Simulation summary

| Compound | Symmetry | Case | Method | Remark | Result |
|---|---|---|---|---|---|
| polar orthorhombic (Pca21) ZrO2 with In on 12.5% of the cation sites and compensating vacancies on 3.12% of the O sites | - | stress-free, one quasi-random Zr28In4O62 cell, single domain, axis 1 the long one and 3 along the polarization as counted from fluorite | hybrid DFT (HSE06) | not checked against measurements | piezoelectric coefficient d33 -1.9 pm/V; piezoelectric coefficient d31 -4.7 pm/V; piezoelectric coefficient d32 -2.4 pm/V; piezoelectric coefficient d15 -4.5 pm/V; piezoelectric coefficient d24 8.1 pm/V; film piezoelectric modulus d33,f under substrate clamping, along c -3.76 pm/V |
| interstitial O2 molecule in a-InGaZnO of composition In:Ga:Zn = 1:2:1 | - | at a site beside a void where it rests at charge 0 as a triplet O2 molecule, with O bonded to no metal, and O bonded to Zn at 2.46 Å, Fermi level at the conduction band minimum, against O2 gas | hybrid DFT (HSE06) | a learned potential made the glass; not checked against measurements, and a related check on crystals missed; without dispersion; one site in one model | charged-state formation energy (q = 0) 0.66 eV; charged-state formation energy (q = -1) 0.12 eV; charged-state formation energy (q = -2) -0.49 eV |
| bare silicon (001) surface with a 2×1 reconstruction | - | band of the rock of CH3 bonded to Si (mixed with the wag of SiH2 bonded to C and Ge; 2 modes per cell) at the reacting site after the step SiH3CH3(g) → SiH2CH3* + H* (at neighbouring atoms of two dimers in one row (bare Ge and bare Ge)), 2.4 nm² cell | r2SCAN+rVV10 | not checked against measurements; this method's intensities are noisy on Si and Ge, and weak ones by twofold or more; the product may have lower forms | out-of-plane IR intensity per cell 94 km/mol |
| the reaction C2H6* → 2 CH3* on Ir(111) | - | - | rev-vdW-DF2 | not checked against measurements | reaction energy at infinite separation of the adsorbed species 0.03 eV |
| wurtzite-type Al0.67Sc0.33N containing 4.17 at.% substitutional arsenic on an anion basis | - | stress-free, one quasi-random Al32Sc16N46As2 cell, single domain | r2SCAN+rVV10 | not checked against measurements | piezoelectric constant e33 2.02 C m⁻²; piezoelectric constant e31 -0.61 C m⁻²; piezoelectric constant e15 -0.26 C m⁻²; piezoelectric modulus e31,f of a laterally clamped film -1.60 C m⁻² |
| indium zinc oxide (amorphous, 1 In per 1 Zn) | - | In atom (bonded to 5 O; 2.12 Å from the defect) at an O vacancy (charge 0; the missing O was bonded to 4 In; nearest metals In at 1.9 Å, In at 2.1 Å, In at 2.2 Å, In at 2.4 Å and Zn at 3.5 Å) | LAK on r2SCAN geometries | such values missed their lab check, which had only other elements; a learned potential made the glass; it may ionize in a larger cell | ¹¹⁵In NMR quadrupolar coupling parameter C_Q -254 MHz |
| an isolated pair of neutral Zn and Ag atoms | - | lowest electronic state found, classical scattering by the repulsive part of the potential, by centre-of-mass energy | scalar-relativistic CCSD(T) | not checked against measurements | diffusion cross section at 100 eV 4.37 Å² |
| N occupying the oxygen site in a-InGaZnO4 | - | at an O site originally bonded to Ga at 1.84 Å, Zn at 1.96 Å, In at 2.19 Å | hybrid DFT (HSE06) | a learned potential made the glass; not checked against measurements, and a related check on crystals missed; one site in one model; includes a lasting rearrangement of the glass | E(−1/+1) - E_VBM 1.76 eV |
| β-trisilicon tetranitride | P63/m, #176 | (C_N–V_N) defect complex, charge +1, spin 1/2, on the N site with 3 Si at a mean 1.74 Å and the N site with 3 Si at a mean 1.74 Å, about C1 symmetry, nucleus: C with 3 Si at 1.82 to 1.85 Å, part of the defect and with the most spin | PBEsol on HSE06 geometries | this charge is never the stable one | ¹³C isotropic hyperfine parameter a_iso 49.7 MHz; dipolar ¹³C hyperfine coupling constant T (A∥ = a_iso + 2T) 59.4 MHz; Voronoi spin population of the atom 0.696 electrons |
| a-SiO2 with an OH site density of 4.1 sites/nm² | - | reaction O-H* + MoF6 → O-MoF5* + HF at a full inhibitor layer of (dimethylamino)trimethylsilane (bound by SiMe3(NMe2) + H* → SiC3H9* + C2H7N; 2.8 per nm²), less one molecule per cell,, 1.45 nm² cell, gas at 10 Pa | transition-state theory on rev-vdW-DF2//r2SCAN+rVV10 | not checked against measurements; one patch of a glass that a learned potential made; the slab has a lower form; with estimated vibrations | log10(net TOF / s⁻¹) at 250 °C, without competing reactions -7.6; log10(net TOF / s⁻¹) at 400 °C, without competing reactions -6.0; log10(net TOF / s⁻¹) at 550 °C, without competing reactions -4.9 |
| neutral Na atom interacting with a neutral Hg atom in vacuum | - | lowest electronic state found, relative to the separate atoms | scalar-relativistic MP2 | not checked against measurements | interaction energy at a separation of 1.2 Å 50.37 eV; interaction energy at a separation of 1.3 Å 33.43 eV; interaction energy at a separation of 1.4 Å 22.53 eV; interaction energy at a separation of 1.5 Å 15.43 eV; interaction energy at a separation of 1.6 Å 10.71 eV; interaction energy at a separation of 1.8 Å 5.302 eV |
| Si2N2O | Cmc21 | P on Si's site, charge 0, spin 1/2, about C1 symmetry | r2SCAN on HSE06 geometries | this charge is never the stable one | net unpaired spin on all nitrogen atoms combined 0.29 electrons; net unpaired spin on all oxygen atoms combined 0.19 electrons; net unpaired spin on all phosphorus atoms combined 0.46 electrons; net unpaired spin on all silicon atoms combined 0.05 electrons |
| C5H10NO4⁺ in aqueous solution | - | singlet, protonated at amine N and carboxyl O ×2; ligand, in any protonation state: L-glutamate | B3LYP-D4/C-PCM with no outer waters | - | O–H bond length of the H with the most positive partial charge 0.977 Å; vibrational ZPE 434.8 kJ mol⁻¹ |
| CH3CH2CH3 adsorbed on Si-terminated IrSi(011) (axes b < a < c) | - | - | rev-vdW-DF2 | - | ΔE_ZPE upon adsorption -0.01 eV; total net Bader charge summed over the adsorbate atoms -0.02 e; work function change upon adsorption at one adsorbate per 1.57 nm² -0.13 eV; upper end of the adsorbate's harmonic vibrational spectrum 2998 1/cm |
| gas-phase DI channel e⁻ + Si(O)H2 → 2e⁻ + SiH2⁺ + O | - | - | B2GP-PLYP-D3(BJ)//ωB97X-D3(BJ) | not checked against measurements | thermochemical onset at 0 K 15.21 eV |
| CH2CC(a) → CHCC(a) + H(a) on the Si-terminated (10-12) face of NbSi2 | - | - | r2SCAN+rVV10//rev-vdW-DF2 | the same calculation in rev-vdW-DF2 missed its lab check | transition-state energy relative to the adsorbed reactant 0.93 eV |